{"compound": "polar orthorhombic Hf0.5Zr0.5O2 (space group 29) with a cation-site Te fraction of 3.12%", "system": "zero pressure, single Zr16Hf15TeO64 SQS realization, uniform (no nucleation or domain walls) switching through the tetragonal phase", "method": "r2SCAN+rVV10", "mean travel of the anions relative to the cations [Å]": 0.567, "effective charge of an anion over its travel [e]": -1.92}
{"compound": "polar orthorhombic (Pca21) ZrO2 with Sr on 6.25% of the cation sites and compensating vacancies on 3.12% of the O sites", "system": "stress-free, one Zr30Sr2O62 SQS, homogeneous ferroelectric reversal, oxygen shifting across the cation planes via the Pbcm phase", "method": "r2SCAN+rVV10", "mean travel of the anions relative to the cations [Å]": 0.691, "effective charge of an anion over its travel [e]": -2.00}
{"compound": "polar orthorhombic HfO2 (space group 29) with a cation-site Ce fraction of 18.8%", "system": "zero pressure, single Hf26Ce6O64 SQS realization, uniform (no nucleation or domain walls) switching through the tetragonal phase", "method": "r2SCAN+rVV10", "mean travel of the anions relative to the cations [Å]": 0.512, "effective charge of an anion over its travel [e]": -1.93}
{"compound": "polar orthorhombic (Pca21) HfO2 with Ca on 3.12% of the cation sites and compensating vacancies on 1.56% of the O sites", "system": "Hf31CaO63 SQS (one configuration), (111) film strained biaxially by +2%, collective polarization reversal, o-t-o path", "method": "r2SCAN+rVV10", "remark": "the tetragonal structure is no minimum here, so the path may pass by others", "mean travel of the anions relative to the cations [Å]": 0.494, "effective charge of an anion over its travel [e]": -1.94}
{"compound": "polar orthorhombic (space group No. 29) HfO2 co-substituted with Al (6.25% of cation sites) and Si (3.12% of cation sites) plus compensating O-site vacancies (1.56% of O sites)", "system": "zero pressure, single Hf29Al2SiO63 SQS realization, uniform (no nucleation or domain walls) switching through the tetragonal phase", "method": "r2SCAN+rVV10", "remark": "the tetragonal structure is distorted", "mean travel of the anions relative to the cations [Å]": 0.409, "effective charge of an anion over its travel [e]": -1.93}
{"compound": "ZrO2 in space group Pca2₁ (No. 29)", "system": "(111) film, biaxial strain ε = 0%, uniform switching, spacer layer becoming polar and polar layer becoming spacer", "method": "r2SCAN+rVV10", "mean travel of the anions relative to the cations [Å]": 0.577, "effective charge of an anion over its travel [e]": -1.97}
{"compound": "wurtzite AlN with 16.7% La on the cation sublattice", "system": "film orientation (0001), biaxial strain -2%, one Al40La8N48 SQS, switching path: uniform, via layered hexagonal", "method": "r2SCAN+rVV10", "mean travel of the anions relative to the cations [Å]": 1.298, "effective charge of an anion over its travel [e]": -2.91}
{"compound": "polar orthorhombic (space group No. 29) ZrO2 co-substituted with Y (3.12% of cation sites) and Sc (3.12% of cation sites) plus compensating O-site vacancies (1.56% of O sites)", "system": "stress-free, one Zr30YScO63 SQS, homogeneous ferroelectric reversal, oxygen shifting across the cation planes via the Pbcm phase", "method": "r2SCAN+rVV10", "mean travel of the anions relative to the cations [Å]": 0.713, "effective charge of an anion over its travel [e]": -2.01}
{"compound": "polar orthorhombic HfO2 (space group 29) with a cation-site Sn fraction of 18.8%", "system": "stress-free, one Hf26Sn6O64 SQS, homogeneous ferroelectric reversal, oxygen shifting across the cation planes via the Pbcm phase", "method": "r2SCAN+rVV10", "mean travel of the anions relative to the cations [Å]": 0.737, "effective charge of an anion over its travel [e]": -2.07}
{"compound": "cation-codoped polar orthorhombic Hf0.5Zr0.5O2 containing Al (6.25% of cation sites) and Ta (6.25% of cation sites)", "system": "zero pressure, single Hf14Zr14Al2Ta2O64 SQS realization, uniform (no nucleation or domain walls) switching through the tetragonal phase", "method": "r2SCAN+rVV10", "remark": "the tetragonal structure is distorted", "mean travel of the anions relative to the cations [Å]": 0.512, "effective charge of an anion over its travel [e]": -1.96}
{"compound": "polar orthorhombic (Pca21) ZrO2 with Mn on 3.12% of the cation sites and compensating vacancies on 1.56% of the O sites", "system": "stress-free, one quasi-random Zr31MnO63 cell, uniform polarization reversal through the tetragonal structure", "method": "r2SCAN+rVV10", "mean travel of the anions relative to the cations [Å]": 0.540, "effective charge of an anion over its travel [e]": -1.97}
{"compound": "polar orthorhombic (Pca21) Hf0.5Zr0.5O2 with Gd on 6.25% of the cation sites and compensating vacancies on 1.56% of the O sites", "system": "Hf15Zr15Gd2O63 SQS (one configuration), (111) film strained biaxially by -1%, collective polarization reversal, o-t-o path", "method": "r2SCAN+rVV10", "remark": "the tetragonal structure is distorted", "mean travel of the anions relative to the cations [Å]": 0.549, "effective charge of an anion over its travel [e]": -1.96}
{"compound": "wurtzite GaN with Lu on 33.3% of the cation sites", "system": "stress-free, one quasi-random Ga32Lu16N48 cell, uniform polarization reversal through the layered hexagonal structure", "method": "r2SCAN+rVV10", "mean travel of the anions relative to the cations [Å]": 1.183, "effective charge of an anion over its travel [e]": -3.02}
{"compound": "polar orthorhombic (Pca21) ZrO2 with Y on 6.25% of the cation sites and compensating vacancies on 1.56% of the O sites", "system": "(111) film at -3% biaxial strain, one quasi-random Zr30Y2O63 cell, uniform polarization reversal through the tetragonal structure", "method": "r2SCAN+rVV10", "mean travel of the anions relative to the cations [Å]": 0.527, "effective charge of an anion over its travel [e]": -1.98}
{"compound": "Ga/F co-substituted polar orthorhombic ZrO2, Ga at 12.5% of the cation sublattice and F at 6.25% of the anion sublattice", "system": "stress-free, one Zr28Ga4O60F4 SQS, homogeneous ferroelectric reversal, oxygen shifting across the cation planes via the Pbcm phase", "method": "r2SCAN+rVV10", "mean travel of the anions relative to the cations [Å]": 0.843, "effective charge of an anion over its travel [e]": -1.90}
{"compound": "polar orthorhombic (Pca21) HfO2 with Ta on 6.25% of the cation sites and N on 3.12% of the anion sites", "system": "stress-free, one quasi-random Hf30Ta2O62N2 cell, uniform polarization reversal with the polar and spacer layers swapping roles", "method": "r2SCAN+rVV10", "mean travel of the anions relative to the cations [Å]": 0.571, "effective charge of an anion over its travel [e]": -1.98}
{"compound": "polar orthorhombic (Pca21) ZrO2 with Gd on 6.25% of the cation sites and compensating vacancies on 1.56% of the O sites", "system": "Zr30Gd2O63 SQS (one configuration), (001) film strained biaxially by 0%, collective polarization reversal, o-t-o path", "method": "r2SCAN+rVV10", "mean travel of the anions relative to the cations [Å]": 0.521, "effective charge of an anion over its travel [e]": -1.99}
{"compound": "polar orthorhombic (Pca21) Hf0.5Zr0.5O2 with Sc on 6.25% of the cation sites and compensating vacancies on 1.56% of the O sites", "system": "(001) film at +1% biaxial strain, one quasi-random Hf15Zr15Sc2O63 cell, uniform polarization reversal through the tetragonal structure", "method": "r2SCAN+rVV10", "mean travel of the anions relative to the cations [Å]": 0.526, "effective charge of an anion over its travel [e]": -1.92}
{"compound": "cation-codoped polar orthorhombic Hf0.5Zr0.5O2 containing In (12.5% of cation sites) and Nb (12.5% of cation sites)", "system": "zero pressure, single Hf12Zr12In4Nb4O64 SQS realization, uniform (no nucleation or domain walls) switching through the tetragonal phase", "method": "r2SCAN+rVV10", "mean travel of the anions relative to the cations [Å]": 0.566, "effective charge of an anion over its travel [e]": -1.97}
{"compound": "polar orthorhombic ZrO2 (space group 29) with a cation-site Ti fraction of 6.25%", "system": "Zr30Ti2O64 SQS (one configuration), (001) film strained biaxially by -1%, collective polarization reversal, o-t-o path", "method": "r2SCAN+rVV10", "mean travel of the anions relative to the cations [Å]": 0.589, "effective charge of an anion over its travel [e]": -2.01}
{"compound": "polar orthorhombic (Pca21) Hf0.5Zr0.5O2 with Ca on 3.12% of the cation sites and compensating vacancies on 1.56% of the O sites", "system": "(001) thin film, in-plane biaxial strain +3%, one Zr16Hf15CaO63 quasirandom supercell, homogeneous ferroelectric switching along the Pbcm path in which O²⁻ penetrates the cation planes", "method": "r2SCAN+rVV10", "mean travel of the anions relative to the cations [Å]": 0.761, "effective charge of an anion over its travel [e]": -2.09}
{"compound": "polar orthorhombic Hf0.5Zr0.5O2 (space group 29) with a cation-site Ce fraction of 6.25%", "system": "stress-free boundary conditions, one quasirandom Hf15Zr15Ce2O64 simulation cell, whole-cell polarization switching that swaps polar and spacer layers", "method": "r2SCAN+rVV10", "mean travel of the anions relative to the cations [Å]": 0.560, "effective charge of an anion over its travel [e]": -1.95}
{"compound": "Hf0.5Zr0.5O2 in space group Pca2₁ (No. 29)", "system": "Hf16Zr16O64 SQS (one configuration), (111) film strained biaxially by -1%, collective polarization reversal, o-t-o path", "method": "r2SCAN+rVV10", "mean travel of the anions relative to the cations [Å]": 0.590, "effective charge of an anion over its travel [e]": -1.96}
{"compound": "polar orthorhombic (Pca21) Hf0.5Zr0.5O2 with Ca on 3.12% of the cation sites and compensating vacancies on 1.56% of the O sites", "system": "stress-free boundary conditions, one quasirandom Zr16Hf15CaO63 simulation cell, whole-cell polarization switching that swaps polar and spacer layers", "method": "r2SCAN+rVV10", "mean travel of the anions relative to the cations [Å]": 0.538, "effective charge of an anion over its travel [e]": -1.96}
{"compound": "wurtzite AlN with Zn on 25% of the cation sites and Ti on 25% of the cation sites", "system": "stress-free, one quasi-random Al24Zn12Ti12N48 cell, uniform polarization reversal through the layered hexagonal structure", "method": "r2SCAN+rVV10", "mean travel of the anions relative to the cations [Å]": 1.168, "effective charge of an anion over its travel [e]": -2.98}
{"compound": "polar orthorhombic (Pca21) Hf0.5Zr0.5O2 with Mg on 3.12% of the cation sites and compensating vacancies on 1.56% of the O sites", "system": "Zr16Hf15MgO63 SQS (one configuration), (111) film strained biaxially by -3%, collective polarization reversal, o-t-o path", "method": "r2SCAN+rVV10", "remark": "the tetragonal structure is no minimum here, so the path may pass by others", "mean travel of the anions relative to the cations [Å]": 0.553, "effective charge of an anion over its travel [e]": -1.97}
{"compound": "wurtzite AlN with Ca on 16.7% of the cation sites and Ti on 16.7% of the cation sites", "system": "stress-free, one quasi-random Al32Ca8Ti8N48 cell, uniform polarization reversal through the layered hexagonal structure", "method": "r2SCAN+rVV10", "mean travel of the anions relative to the cations [Å]": 1.139, "effective charge of an anion over its travel [e]": -3.04}
{"compound": "cation-codoped polar orthorhombic ZrO2 containing Al (3.12% of cation sites) and Ta (3.12% of cation sites)", "system": "stress-free boundary conditions, one quasirandom Zr30AlTaO64 simulation cell, whole-cell polarization switching that swaps polar and spacer layers", "method": "r2SCAN+rVV10", "mean travel of the anions relative to the cations [Å]": 0.540, "effective charge of an anion over its travel [e]": -1.97}
{"compound": "Pca2₁ ZrO2 with an uncompensated oxygen-vacancy concentration of 1.56% of the O sublattice", "system": "unclamped Zr32O63 supercell, homogeneous polarization inversion that interconverts the polar and nonpolar layers", "method": "r2SCAN+rVV10", "mean travel of the anions relative to the cations [Å]": 0.582, "effective charge of an anion over its travel [e]": -2.00}
{"compound": "Pca2_1 Hf0.5Zr0.5O2:Si with 6.25% Si on the cation sublattice and 3.12% uncompensated O vacancies on the O sublattice", "system": "zero pressure, single Hf15Zr15Si2O62 SQS realization, uniform (no nucleation or domain walls) switching through the tetragonal phase", "method": "r2SCAN+rVV10", "remark": "the polar phase is strongly distorted", "mean travel of the anions relative to the cations [Å]": 0.436, "effective charge of an anion over its travel [e]": -1.95}
{"compound": "polar orthorhombic (space group No. 29) Hf0.5Zr0.5O2 co-substituted with La (6.25% of cation sites) and Al (6.25% of cation sites) plus compensating O-site vacancies (3.12% of O sites)", "system": "stress-free boundary conditions, one quasirandom Hf14Zr14La2Al2O62 simulation cell, whole-cell polarization switching that swaps polar and spacer layers", "method": "r2SCAN+rVV10", "remark": "the polar phase is strongly distorted; includes an atom's hop to another site", "mean travel of the anions relative to the cations [Å]": 0.453, "effective charge of an anion over its travel [e]": -1.97}
{"compound": "polar orthorhombic HfO2 (space group 29) with a cation-site Sn fraction of 3.12%", "system": "stress-free boundary conditions, one quasirandom Hf31SnO64 simulation cell, whole-cell polarization switching that swaps polar and spacer layers", "method": "r2SCAN+rVV10", "mean travel of the anions relative to the cations [Å]": 0.568, "effective charge of an anion over its travel [e]": -1.94}